First-principles data

β-WB in Cmcm (at 600 K) was studied in r²SCAN, where its median free path (heat carriers) equals 32 nm, its median speed (heat carriers) equals 2.9 km/s and its median lifetime (heat carriers) equals 12 ps.

tau-Al3B6Co20 (at 300 K) was studied in r²SCAN, where its median free path (heat carriers) equals 42 nm, its median speed (heat carriers) equals 3.4 km/s and its median lifetime (heat carriers) equals 9.4 ps.

trigonal F6GeK2 (at 300 K) was studied in r²SCAN, where its median free path (heat carriers) equals 4.6 nm, its median speed (heat carriers) equals 2.1 km/s and its median lifetime (heat carriers) equals 2.2 ps.

Within r2SCAN+U, Y2CrSbO7 in Imma (at 300 K) is found to have a median free path (heat carriers) of 36 nm, a median speed (heat carriers) of 3.9 km/s and a median lifetime (heat carriers) of 5.8 ps.

Within r2SCAN+rVV10, LiTl2CuSe4 in I-4 (at 300 K) is found to have a median free path (heat carriers) of 110 nm, a median speed (heat carriers) of 1.5 km/s and a median lifetime (heat carriers) of 64 ps.

Within r²SCAN, AsMnNa in P4/nmm (at 600 K) is found to have a median free path (heat carriers) of 9.6 nm, a median speed (heat carriers) of 2.3 km/s and a median lifetime (heat carriers) of 3.9 ps.

Within r2SCAN+rVV10, ordered Sn0.5Ge0.5S in Pmc21 (at 600 K) is found to have a median free path (heat carriers) of 6.7 nm, a median speed (heat carriers) of 1.7 km/s and a median lifetime (heat carriers) of 3.8 ps.

Within r2SCAN+rVV10, ordered Sn0.25Ge0.75Te in R3m (at 300 K) is found to have a median free path (heat carriers) of 10 nm, a median speed (heat carriers) of 1.5 km/s and a median lifetime (heat carriers) of 7.3 ps.